HSE06//r2SCAN+rVV10 predicts that initially bare m-HfO2(-111) at an oxygen replacement density of 10.7 nm⁻², with 2 F taking the place of each O (surface area of 1.31 nm² per cell) (remark: a rebuilt layer, which a real surface needn't reach) has a shift of the vacuum level from the unmodified surface, relative to the potential deep in the slab of 2.21 eV.